First-principles data

Calculations on the (11-20) Mg2Al2Si6C7O3 surface (space group P-3m1) with r2SCAN+rVV10 yield a surface energy σ of 2.82 J m⁻².
With r2SCAN+rVV10, we obtain for the (110) PbCd2Te4 surface (space group I-42m) (remark: perhaps lowered by a distortion) a surface energy σ of 0.32 J m⁻².
With r²SCAN, we obtain for the (31-2) Ta2V3S8 surface (space group C2/m) a surface energy σ of 0.66 J m⁻².
With r²SCAN, we obtain for the (100) Ca2ScGaO5 surface (space group Pnma) a surface energy σ of 1.37 J m⁻².
With r2SCAN+rVV10, we obtain for the (11-20) Tl4ZrTe4 surface (space group R-3) a surface energy σ of 0.26 J m⁻².
Calculations on the (0001) FeSbO3 surface (space group R-3) with r2SCAN+U yield a surface energy σ of 0.03 J m⁻².
Calculations on the (01-15) GdCd7Zn8GeTe7Se8 surface (space group R3m) with r2SCAN+rVV10 yield a surface energy σ of 0.54 J m⁻².
Calculations on the (001) Na2Ni2Rh2AlSi3 surface (space group P4mm) (no spin) with r2SCAN+rVV10 yield a surface energy σ of 0.38 J m⁻².
With r²SCAN, we obtain for the (001) surface of Hf4ZrN4 (space group I4/m) a surface energy σ of 1.68 J m⁻².
Calculations on the (110) dinickel boride surface (space group Fm-3m) (no spin) with r²SCAN yield a surface energy σ of 2.32 J m⁻².
With r²SCAN, we obtain for the (013) AgInSnSe2S2 surface (space group Imma) a surface energy σ of 0.40 J m⁻².
With r²SCAN, we obtain for the (100) ScNi4In surface (space group F-43m) (no spin) a surface energy σ of 1.89 J m⁻².
With r2SCAN+rVV10, we obtain for the (101) Ag2HgSnS4 surface (space group I-4) a surface energy σ of 0.43 J m⁻².
With r²SCAN, we obtain for the (111) surface of TaFeSn (space group F-43m) a surface energy σ of 2.04 J m⁻².
Calculations on the (110) surface of Ag2Ir2O7 (space group Fd-3m) with r²SCAN yield a surface energy σ of 1.34 J m⁻².
With r²SCAN, we obtain for the (210) surface of Bi2Sb2SiO8 (space group Pcca) a surface energy σ of 0.46 J m⁻².
With r²SCAN, we obtain for the (21-30) NaLu6Pt7 surface (space group R-3) a surface energy σ of 1.26 J m⁻².
Calculations on the (112) surface of MgBeF4 (space group Cmcm) with r2SCAN+rVV10 yield a surface energy σ of 0.65 J m⁻².
Calculations on the (111) surface of Be20PoS19 (space group I-4) with r²SCAN yield a surface energy σ of 0.90 J m⁻².
With r²SCAN, we obtain for the (010) surface of Pd3Pb3Bi4 (space group Cmcm) a surface energy σ of 0.49 J m⁻².
Calculations on the (001) GaAlS3 surface (space group Pnma) with r2SCAN+rVV10 yield a surface energy σ of 0.27 J m⁻².
Calculations on the (10-1) RbCuZrS3 surface (space group P2_1/m) with r²SCAN yield a surface energy σ of 0.37 J m⁻².
Calculations on the (120) ordered AlSb0.5As0.5 surface (space group Pmn2_1) with r²SCAN yield a surface energy σ of 0.62 J m⁻².
Calculations on the (111) Ge23RuN32 surface (space group P-43m) with r²SCAN (remark: may be polar) yield a surface energy σ of 2.14 J m⁻².
Calculations on the (11-1) KGd(CO3)2 surface (space group C2/c) with r²SCAN yield a surface energy σ of 0.24 J m⁻².
Calculations on the (010) Y9Hf10N20 surface (space group P-1) with r²SCAN yield a surface energy σ of 1.64 J m⁻².
Calculations on the (112) ZnIn2SnN4 surface (space group I-42m) with r2SCAN+rVV10 yield a surface energy σ of 1.96 J m⁻².
Calculations on the (310) rhodium orthovanadate surface (space group I4_1md) with r²SCAN (remark: may be polar) yield a surface energy σ of 1.07 J m⁻².
With r²SCAN, we obtain for the (301) Cu17ZnP9 surface (space group I-4m2) a surface energy σ of 0.76 J m⁻².
Calculations on the (10-1) ScNb5C6 surface (space group C2/m) with r²SCAN yield a surface energy σ of 1.57 J m⁻².
Calculations on the (001) TiGeF6 surface (space group P1) with r²SCAN yield a surface energy σ of 0.03 J m⁻².
Calculations on the (11-20) Zr15WO9N16 surface (space group R3) with r²SCAN yield a surface energy σ of 1.55 J m⁻².